[r²SCAN] monoclinic Cs2KLa3Te6 (#12): volume per atom = 42.7 Å³ per atom
[r²SCAN] Ge2SnS2Se (P3m1) (remark: doubtful: it relaxed to a cell whose proportions differ from the given one's by over 8%): lowest zone-center optical phonon frequency (negative if imaginary) = 45.13 1/cm, average high-frequency dielectric constant = 16.63, polarization-averaged long-wavelength refractive index = 4.078
[PET-MAD-S 1.6 (machine-learned potential)] tetragonal ordered AlAs0.25Sb0.75 (#115), -1% uniaxial strain along [100]: lattice thermal conductivity at room temperature, averaged over x, y and z = 32.94 W/mK, phonon thermal conductivity perpendicular to the c-axis at room temperature = 35.03 W/mK, lattice thermal conductivity parallel to c (300 K) = 28.77 W/mK, mean κ_lat of the monoisotopic crystal at room temperature = 33.64 W/mK
[HSE06] WC (Fm-3m), on the lattice of TiC: density of states within about 0.2 eV of the Fermi energy = 0.449 states/eV per atom
[HSE06] Cu2AlGaSe4 (I-4): calculated smallest valence-to-conduction band gap at the same k-point = 1.784 eV
[r²SCAN+D3(BJ)] orthorhombic ordered Bi2Te1.5S1.5 (#31), +1.5% shear strain between [010] and [100]: mean nearest-neighbour (NN) spacing = 2.756 Å, distance from tellurium to the closest atom in its first coordination shell = 2.896 Å, distance from Te to its farthest first-shell neighbor = 3.360 Å
[r²SCAN] trigonal GaAl2NP2 (#156): effective mass of electrons = 0.22 m_e
[r²SCAN] CrRh4CuGa2 (P4/mmm), at 2.5 GPa: density of states within about 0.4 eV of the Fermi energy = 0.491 states/eV per atom, max. Γ phonon freq. (computed cell) = 284.3 1/cm, largest on-site spin moment = 2.680 μ_B
[PBEsol] B19 WIr (#51), +0.75% biaxial strain in the (100) plane (remark: without LO-TO splitting): highest-frequency Γ mode without LO–TO splitting = 185 1/cm
[PBEsol] trigonal ordered Hg0.375Zn0.625S0.625Se0.375 (#156), -2.4% biaxial strain in the (0001) plane: elastic strain energy = 8.833 meV/atom, average of the two in-plane principal stresses (tension taken as positive) = -2.680 GPa
[r²SCAN+D3(BJ)] orthorhombic STe2 (#69): E_form = 0.18 eV atom⁻¹
[PET-OMat-S (machine-learned potential)] cubic Pd7Cu (#225): G_H = 38.58 GPa, Young's modulus (Voigt–Reuss–Hill average) = 106.6 GPa, elastic stiffness c11 = 174.0 GPa, elastic stiffness c12 = 137.4 GPa, elastic stiffness c44 = 63.19 GPa, isotropic Poisson ratio (VRH) = 0.381
[SCAN] CsLaSe2 (P-3m1): calculated band gap E_g = 2.66 eV
[LC-ωPBE] cubic Eu2FeH6 (#225), +1% biaxial strain in the (001) plane, other dimensions held: largest on-site spin moment = 6.863 μ_B, elastic strain energy = 0.991 meV/atom, average of the two in-plane principal stresses (tension taken as positive) = 1.469 GPa
[optPBE-vdW] monoclinic Ca5P8 (#12): volume per atom = 22.8 Å³ per atom
[HSE06] hexagonal ordered Rb2NaP0.5As0.5 (#187): E_form = -0.31 eV atom⁻¹